compound, symmetry, system, functional, remark, result
C2H4O2N2, P21/c, -, r²SCAN+rVV10, -, vibrational contribution to the free energy at 50 K 203 meV/atom; vibrational contribution to the free energy at 100 K 202 meV/atom; vibrational contribution to the free energy at 200 K 196 meV/atom; vibrational contribution to the free energy at 298 K 186 meV/atom; vibrational contribution to the free energy at 600 K 136 meV/atom; vibrational contribution to the free energy at 1000 K 32 meV/atom
Sr2Ag(PO4)2, C2/m, for T = 600 K, r²SCAN, -, lattice thermal conductivity (kL) 1.3 W/m-K; κ_lat without phonon-isotope scattering 1.3 W/m-K; lattice thermal conductivity at a grain size of 100 nm 1.2 W/m-K; phonon thermal diffusivity Dph 0.52 mm²/s; volumetric specific heat at constant volume 2.47 MJ/(m³ K); heat-capacity-weighted anharmonic linewidth-to-frequency ratio in percent 7.1
Zr2TaC2, C2/c, -, r²SCAN, -, upper limit of the phonon spectrum 655 cm-1; first moment of the normalized phonon density of states 335 cm-1; ΘD from the first moment of the phonon DOS 643 K; max. phononic bandgap width 239 cm-1; phonon zero-point energy EZP 62.3 meV/atom; specific heat capacity at constant volume cV (T = 298 K) 0.252 J/g·K
ilmenite-type ZnTiO3, R-3, holes, HSE06+SOC, -, "Seebeck coefficient (1e+18 cm⁻³ doping, 300 K) 734 μV K⁻¹; Seebeck coefficient (1e+19 cm⁻³ doping, 300 K) 536 μV K⁻¹; Seebeck coefficient (1e+20 cm⁻³ doping, 300 K) 341 μV K⁻¹; Seebeck coefficient (1e+21 cm⁻³ doping, 300 K) 166 μV K⁻¹"
Sr2GeO4, P2_1/c, -, r²SCAN, -, strontium phonon band centre 137 cm-1; germanium phonon band centre 303 cm-1; oxygen phonon band centre 404 cm-1
Cu3NbTe2Se2, Cmm2, -, r²SCAN+rVV10, -, calculated min. direct gap (incl. SOC) 1.54 eV
Ag2SiTe3, Cc, -, r²SCAN+rVV10 and r²SCAN, -, 11 component of the elastic stiffness tensor in Voigt notation 57.2 GPa; 12 component of the elastic stiffness tensor in Voigt notation 29.3 GPa; 13 component of the elastic stiffness tensor in Voigt notation 26.1 GPa; 22 component of the elastic stiffness tensor in Voigt notation 76.0 GPa; 23 component of the elastic stiffness tensor in Voigt notation 32.0 GPa; 33 component of the elastic stiffness tensor in Voigt notation 67.2 GPa
SnB2O3F2, P31m, -, r²SCAN, -, electron polaron coupling constant α 3.91; polaron binding energy for electrons 234 meV; m*_pol (electron) 2.9 mₑ; Frohlich coupling strength for holes 4.74; polaron binding energy Ep (holes) 287 meV; hole polaron effective mass 6.5 mₑ
YAgW2O8, C2/m, -, r²SCAN, without LO-TO splitting, highest Γ-point phonon frequency 938 cm-1
Na14Mn2O9, P-3, -, r²SCAN+U, -, Na RMS displacement per axis at 0 K 0.063 Å; Mn RMS displacement per axis at 0 K 0.044 Å; O RMS displacement per axis at 0 K 0.061 Å
Rb3FeO3, C2/m, -, r²SCAN+U and HSE06, -, highest polar longitudinal optical phonon frequency 645 cm-1
Na2CuP, Cmcm, -, r²SCAN+SOC, "The undoped crystal's own electrons and holes change the coefficient by 10 μV/K or more up to 10¹⁹ per cm³ at 900 K, and the second set's often at heavier doping and lower temperature too. Those values hang on the gap, and on giving electrons and holes the same relaxation time. r2SCAN usually makes a gap too narrow. HSE06 gives these bands a gap of 1.31 eV", undoped Seebeck coefficient at 600 K in the density-of-states scattering model -670 μV K⁻¹; undoped Seebeck coefficient at 900 K in the density-of-states scattering model -462 μV K⁻¹